Simulation summary

r2SCAN predicts that Sc$_{4}$MgCo in #216 has a DOS at E$_{F}$ of 1.09 per eV per atom. r2SCAN predicts that K2La2O(BO3)2 in P21/c has a K/G of 2.19, a v$_{l}$ of 5.43 km/s, a transverse speed of sound of 2.90 km/s, an average elastic wave velocity v$_{m}$ of 3.24 km/s, a Debye temperature (Θ$_{D}$) of 398 K and an amorphous limit of the lattice thermal conductivity of 1.1 W/m-K.